Compound	Symmetry	Case	Functional	Remark	Result
rubidium hexafluorobromate	R-3m, no. 166	using the CsBrF6 cell parameters	DFT-HSE06	-	computed bandgap energy 5.1 eV
potassium tantalate	Pm-3m, no. 221	-	DFT-r2SCAN	doubtful	directionally averaged hole effective mass (harmonic mean) 1.471 m₀
CoNi3Si4	R3, no. 146	(11-20) plane strained biaxially by +2%	DFT-r2SCAN	-	average DOS within approximately ±0.2 eV of the Fermi level 0.261 states/eV per atom; strain energy Es 8.926 meV atom⁻¹; mean in-plane stress σ∥ (positive = tensile) 6.353 GPa
BiFe2F9	P321, no. 150	-	PET-OMat-S (machine-learned potential)	not the ground state; doubtful: it relaxed to a cell whose proportions differ from the given one's by over 8%	Voigt–Reuss–Hill shear modulus 19.49 GPa; Young's modulus E in the Hill approximation 39.78 GPa; elastic stiffness constant C11 25.77 GPa; elastic stiffness constant C12 -7.76 GPa; elastic stiffness constant C13 15.92 GPa; elastic stiffness constant C33 76.18 GPa
Pt4MgGa5	Cm, no. 8	+1% uniaxial strain parallel to [001]	CHGNet 0.3.0 (machine-learned potential)	doubtful: it relaxed to a cell whose proportions differ from the given one's by over 8%	volume per atom 17 A^3/atom
HfTa2Zn3	P4/mmm, no. 123	-	SOGGA11	doubtful: the cell is unstable against strain in DFT	elastic stiffness constant C11 104.8 GPa; elastic stiffness constant C12 136.2 GPa; elastic stiffness constant C13 102.0 GPa; elastic stiffness constant C33 195.7 GPa; elastic stiffness constant C44 59.77 GPa
SrCu2GeSb2	P-3m1	-1% biaxial strain in the (0001) plane	optB88-vdW	-	computed bandgap energy 0.0 eV
Ag3AlGa2S6	P31m	P31m order with 67% unlike pairs	DFT-HSE06	-	computed bandgap energy 2.1 eV
HgZn4S3Se2	Imm2	+1.2% biaxial strain in the (100) plane	DFT-PBEsol	-	strain energy Es 2.174 meV atom⁻¹; mean in-plane stress σ∥ (positive = tensile) 1.448 GPa
ordered SnSe0.6Te0.4	R-3m, no. 166	-	DFT-r2SCAN	-	volume per atom 29 A^3/atom
platinum ditelluride	Pa-3, no. 205	-	DFT (LDA)	-	compression modulus 110 GPa
Pd6InSn2	C2/m, no. 12	-	DFT-PBEsol	-	average DOS within approximately ±0.2 eV of the Fermi level 0.359 states/eV per atom